{"compound": "Cl on O's site in amorphous In-Zn oxide (In:Zn = 2:1)", "system": "at an O site originally bonded to Zn at 2.07 Å, Zn at 2.10 Å, In at 2.17 Å, In at 2.32 Å, Fermi level at the conduction band minimum, against ½Cl2 and ½O2", "method": "HSE06 (relaxed in HSE06)", "remark": "a learned potential made the glass; not checked against measurements; one site in one model; includes a lasting rearrangement of the glass", "E^f (q = -1) [eV]": 3.66}
{"compound": "dissociation step *CH3C(CH)NC(CH3)(O)O → *CH3C(CH)N + *CH3C(O)O on the (111) facet of Cu", "method": "r2SCAN+rVV10//rev-vdW-DF2", "remark": "the same calculation in rev-vdW-DF2 missed its lab check", "reaction barrier measured from the adsorbed reactant [eV]": 0.32}
{"compound": "polar o-phase (Pca21) Hf0.5Zr0.5O2 (111) film with 4 layers of metal ions and vacuum on both sides", "system": "polar c axis, alternating Hf/Zr planes, (1×2) surface cell, 1 O²⁻ added to the positive face and as many removed from the negative face per 91 Å²", "method": "r2SCAN on r2SCAN+rVV10 geometries", "remark": "not checked against measurements", "surface energy per unit area (mean of both faces) [J m-2]": 1.4, "ΔE_tot w.r.t. the bulk P21/c phase [meV per cation]": 534.6, "relative energy of the parent bulk polymorph, referenced to bulk monoclinic P21/c [meV per cation]": 54.6, "formation energy per surface charge pair, referenced to the bare film (negative values are favorable) [eV]": -0.326, "vacuum level offset ΔE_vac (positive polar face minus negative polar face) [eV]": 0.18}
{"compound": "amorphous InGaZnO_x (In/Ga/Zn molar ratio 5/1/3)", "system": "O atom (bonded to 2 In and 1 Ga; 3.14 Å from the defect) at an O vacancy holding one H (charge +1; as H on metal; the missing O was bonded to 3 In and 1 Zn; nearest metals In at 1.9 Å, In at 2.5 Å, In at 2.5 Å, Zn at 2.6 Å and In at 3.3 Å)", "method": "r2SCAN meta-GGA", "remark": "such values missed their lab check; a learned potential made the glass; includes a lasting rearrangement of the glass", "oxygen-17 quadrupolar coupling C_Q [MHz]": 5.08, "EFG tensor asymmetry": 0.79}
{"compound": "YAG (yttrium aluminium garnet)", "space_group": "#230", "system": "Ru replacing Al (Ru_Al), at the 16a Wyckoff position with 6 O nearest neighbours, average distance 1.92 Å", "method": "r2SCAN meta-GGA", "remark": "the spin is unsure", "number of singly occupied orbitals in the +2 charge state": 3, "number of singly occupied orbitals in the +1 charge state": 2, "number of singly occupied orbitals in the 0 charge state": 1, "number of singly occupied orbitals in the -1 charge state": 0.0, "Ru local moment for q = +2 (PAW sphere) [Bohr magnetons]": 2.14, "Ru local moment for q = +1 (PAW sphere) [Bohr magnetons]": 1.57}
{"compound": "amorphous InGaZnO_x (In/Ga/Zn molar ratio 1/3/2)", "system": "O atom (neighbours Ga at 1.80 Å (which has 4 O), Ga at 1.83 Å (4 O), Ga at 2.34 Å (5 O); 2.99 Å from the defect) at an O vacancy (charge +2; the missing O was bonded to 1 Ga and 2 Zn; nearest metals Zn at 2.4 Å, Zn at 2.6 Å, Ga at 2.8 Å, Ga at 3.4 Å and Ga at 3.4 Å)", "method": "r2SCAN with half a core hole", "remark": "such values missed their lab check; a learned potential made the glass", "E_onset(with defect) − E_onset(without defect) for the same atom's O K-edge absorption [eV]": -1.20, "change in oxygen K-edge X-ray absorption centroid energy from that of the same atom without the defect [eV]": -0.17}
{"compound": "gas-phase reaction MnCl3 → MnCl2 + Cl", "method": "PBE0-D3(BJ)", "bond dissociation energy at 298 K (as an enthalpy) [kJ/mol]": 172.3, "reaction entropy at 298 K and 1 bar [J/(mol K)]": 107}
{"compound": "the gas-phase dissociative ionization e⁻ + W(PF3) → W⁺ + PF3 + 2 e⁻", "method": "CCSD(T)//ωB97X-D3(BJ)", "remark": "not checked against measurements; a ground state's spin is unsure", "thermochemical threshold at 0 K [eV]": 8.50}
{"compound": "P21/c monoclinic ZrO2 with cation-site Al (12.5%) and anion-site F (6.25%)", "system": "σ = 0, single SQS configuration, Zr28Al4O60F4", "method": "HSE06 on r2SCAN+rVV10 geometries", "remark": "not checked against measurements", "calculated electronic band gap (counting any defect levels) [eV]": 5.4}
{"compound": "amorphous InGaZnO_x (In/Ga/Zn molar ratio 2/2/1)", "system": "O atom (bonded to 3 In and 1 Zn; 2.89 Å from the defect) at interstitial H (charge +1; as a hydroxyl; nearest metals Zn at 2.5 Å, Zn at 2.7 Å, Ga at 2.8 Å, In at 2.8 Å and In at 2.9 Å)", "method": "r2SCAN meta-GGA", "remark": "such values missed their lab check; a learned potential made the glass", "oxygen-17 quadrupolar coupling C_Q [MHz]": 1.48, "EFG tensor asymmetry": 0.65}
{"compound": "dissociative (e,2e) reaction of gas-phase SF2Cl leading to neutral SFCl and the F⁺ ion", "method": "CCSD(T)//ωB97X-D3(BJ)", "remark": "not checked against measurements", "thermochemical threshold at 0 K [eV]": 19.33}
{"compound": "F on O's site in amorphous InGaZnO4", "method": "DD-PBE0", "remark": "a learned potential made the glass; not checked against measurements", "standard deviation over sites of the reaction energy for filling the O vacancy from ½F2 (charge 0 when empty, +1 when filled, Fermi level at the CBM) [eV]": 0.42, "standard deviation over sites of the reaction energy for filling the O vacancy from ½F2 (charge +2 when empty, +1 when filled, Fermi level at the CBM) [eV]": 0.47}